Task: estimate the r²SCAN result for Cr2Rh3Pt3 (space group #47).
Answer: cell volume per atom 14 Å³/atom

Q: What does r²SCAN give for Zn5Al (space group P4/mmm)?
A: The cell volume per atom is 15 Å³/atom.

Task: estimate the r²SCAN result for Zr2IrP (space group #11).
Answer: cell volume per atom 18 Å³/atom

Q: What does r²SCAN give for MgTiZn4 (space group Pmmm)?
A: The cell volume per atom is 16 Å³/atom.

Task: estimate the r²SCAN result for Sc2RhZn16 (space group #160).
Answer: cell volume per atom 15 Å³/atom

Task: estimate the r²SCAN result for AgMgF6 (space group P-1).
Answer: cell volume per atom 12 Å³/atom

Q: What does r²SCAN give for La2Rh3ZnSb4 (space group #115)?
A: The cell volume per atom is 22 Å³/atom.

Task: estimate the r²SCAN result for AgCuIrF6 (space group P42nm).
Answer: cell volume per atom 13 Å³/atom

Q: What does r²SCAN give for Ru2ZrGa (space group P4/mmm)?
A: The cell volume per atom is 15 Å³/atom.

Task: estimate the r2SCAN+U result for LiPuO2 (space group #14).
Answer: cell volume per atom 14 Å³/atom

Q: What does r2SCAN+rVV10 give for KAuThTe3 (space group #63)?
A: The cell volume per atom is 33 Å³/atom.

Q: What does r²SCAN give for NaCuF4 (space group #36)?
A: The cell volume per atom is 12 Å³/atom.

Q: What does r2SCAN+rVV10 give for KHgI (space group #129)?
A: The cell volume per atom is 37 Å³/atom.

Q: What does r²SCAN give for MoMnAlC (space group #164)?
A: The cell volume per atom is 12 Å³/atom.

Task: estimate the r²SCAN result for TaNb12Pt3 (space group Pmmm).
Answer: cell volume per atom 18 Å³/atom

Q: What does r2SCAN+rVV10 give for InPu2Br6 (space group #162)?
A: The cell volume per atom is 37 Å³/atom.

Q: What does r²SCAN give for La2Pt4ZnGa3 (space group #115)?
A: The cell volume per atom is 19 Å³/atom.

Task: estimate the r²SCAN result for Cs2TlAsF6 (space group Fm-3m).
Answer: cell volume per atom 21 Å³/atom

Q: What does r2SCAN+rVV10 give for AgZrBr6 (space group #12)?
A: The cell volume per atom is 30 Å³/atom.

Task: estimate the r²SCAN result for RbAl2F7 (space group #10).
Answer: cell volume per atom 14 Å³/atom

Task: estimate the r²SCAN result for Au3SnSb2 (space group #139).
Answer: cell volume per atom 23 Å³/atom

Task: estimate the r²SCAN result for Ag3Zr2F14 (space group #2).
Answer: cell volume per atom 15 Å³/atom

Q: What does r²SCAN give for Fe6Ni5Rh (space group #65)?
A: The cell volume per atom is 12 Å³/atom.

Task: estimate the r²SCAN result for Ni9IrGe2 (space group P4/mmm).
Answer: cell volume per atom 11 Å³/atom